DD-r2SCAN run on β-Ga₂O₃, Tc incorporated on the Ga sublattice, on the Ga site with 6 O neighbours at a mean 2.00 Å, net spin 3 μB at charge +1 and 2 μB at charge 0 finished: mass-weighted displacement ΔQ between the charge states (+1/0) = 1.34 amu^½ Å, largest displacement of an atom between the charge states (+1/0) = 0.10 Å
HSE06 run on zinc-blende GaP (space group F-43m), Ru on Ga's site, net spin 2 μB at charge -1 and 3 μB at charge -2 (remark: the spin is unsure) finished: mass-weighted displacement ΔQ between the charge states (-1/-2) = 1.98 amu^½ Å, largest displacement of an atom between the charge states (-1/-2) = 0.12 Å
HSE06 run on α-quartz SiO2 (space group P3221), Sc on Si's site, net spin 2 μB at charge +1 and 1 μB at charge 0, in a metastable form at charge +1 (remark: the same atoms are lower as another defect) finished: mass-weighted displacement ΔQ between the charge states (+1/0) = 1.88 amu^½ Å, largest displacement of an atom between the charge states (+1/0) = 0.16 Å
HSE06 run on InGaZnO4 (space group P2/m), Sb on Ga's site, with its cations ordered, net spin 0 μB at charge +2 and 1 μB at charge +1 (remark: one charge is never the lowest (negative U)) finished: mass-weighted displacement ΔQ between the charge states (+2/+1) = 3.22 amu^½ Å, largest displacement of an atom between the charge states (+2/+1) = 0.20 Å
HSE06 run on β-trisilicon tetranitride, Nb substitutional on Si (NbSi), N↑ − N↓ equivalent to 0 μB at q = -3 and 1 μB at q = -4, higher-lying local minimum at q = -3 (remark: one charge is never the lowest (negative U); an unsure charge correction) finished: mass-weighted displacement ΔQ between the charge states (-3/-4) = 1.59 amu^½ Å, largest displacement of an atom between the charge states (-3/-4) = 0.13 Å
r²SCAN run on cubic diamond (carbon), Cu at a substitutional site (CuC), spin magnetic moments of 2 and 1 μB in charge states -1 and -2, respectively finished: mass-weighted displacement ΔQ between the charge states (-1/-2) = 0.73 amu^½ Å, largest displacement of an atom between the charge states (-1/-2) = 0.07 Å
HSE06 run on monoclinic zirconium oxide (space group P21/c), Hg substitutional on Zr (HgZr), spin magnetic moments of 1 and 0 μB in charge states -1 and -2, respectively (remark: one charge is never the lowest (negative U)) finished: mass-weighted displacement ΔQ between the charge states (-1/-2) = 2.92 amu^½ Å, largest displacement of an atom between the charge states (-1/-2) = 0.15 Å
HSE06 run on 4H-carborundum (space group P63mc), Ta interstitial defect (Ta_i), spin magnetic moments of 1 and 0 μB in charge states +2 and +1, respectively finished: mass-weighted displacement ΔQ between the charge states (+2/+1) = 1.29 amu^½ Å, largest displacement of an atom between the charge states (+2/+1) = 0.08 Å
HISS run on germanium, vacancy–F defect pair (Va_Ge–F_i), spin magnetic moments of 1 and 2 μB in charge states 0 and -1, respectively (remark: the spin is unsure) finished: mass-weighted displacement ΔQ between the charge states (0/-1) = 3.39 amu^½ Å, largest displacement of an atom between the charge states (0/-1) = 0.16 Å
r²SCAN run on diamond cubic Si (space group Fd-3m), Te on Si's site next to a vacancy of Si, net spin 1 μB at charge -1 and 0 μB at charge -2 (remark: it has rearranged away from the named sites) finished: mass-weighted displacement ΔQ between the charge states (-1/-2) = 8.60 amu^½ Å, largest displacement of an atom between the charge states (-1/-2) = 0.70 Å
DD-r2SCAN run on zinc-blende Si0.5Ge0.5, Y substitutional on Si (YSi), ordered-alloy cell, N↑ − N↓ equivalent to 0 μB with defect charge +1 and 1 μB with defect charge 0 finished: mass-weighted displacement ΔQ between the charge states (+1/0) = 9.43 amu^½ Å, largest displacement of an atom between the charge states (+1/0) = 0.69 Å
r²SCAN run on ordered Hf0.5Zr0.5O2 (space group Pc), Ga substitutional on Hf (GaHf), N↑ − N↓ equivalent to 2 μB at q = +1 and 1 μB at q = 0, higher-lying local minimum at q = 0 (remark: the same atoms are lower as another defect; one charge would lose its carrier to a band) finished: mass-weighted displacement ΔQ between the charge states (+1/0) = 3.22 amu^½ Å, largest displacement of an atom between the charge states (+1/0) = 0.39 Å
HSE06 run on monoclinic hafnium dioxide, Se substitutional on O (SeO), O site, CN = 3 (Hf), d_avg = 2.08 Å, M = 1 μB (q = +3), 0 μB (q = +2) (remark: it has rearranged away from the named sites; one charge is never the lowest (negative U)) finished: mass-weighted displacement ΔQ between the charge states (+3/+2) = 3.64 amu^½ Å, largest displacement of an atom between the charge states (+3/+2) = 0.24 Å
HISS run on wurtzite GaN (space group P63mc), interstitial Pt, net spin 0 μB at charge +4 and 1 μB at charge +3 (remark: one charge is never the lowest (negative U)) finished: mass-weighted displacement ΔQ between the charge states (+4/+3) = 2.33 amu^½ Å, largest displacement of an atom between the charge states (+4/+3) = 0.23 Å
HSE06 run on an O vacancy near the interface of HfO2/SiO2 on Si(110), 2.9 Å into the amorphous HfO2 from interface 2, the first interface of SiO2 with HfO2, at a site bonded to 4 Hf (remark: one site in one model; one charge is only metastable; the glass itself may hold the carrier; a nearby site is lower; a lower state of another sort isn't counted; this method missed its lab check; includes rebonding) finished: mass-weighted displacement ΔQ between the charge states (+1/0) = 19.7 amu^½ Å
HISS run on zinc(II) oxide, vacant O site (VO), spin magnetic moments of 1 and 0 μB in charge states +1 and 0, respectively (remark: one charge is never the lowest (negative U)) finished: mass-weighted displacement ΔQ between the charge states (+1/0) = 5.63 amu^½ Å, largest displacement of an atom between the charge states (+1/0) = 0.38 Å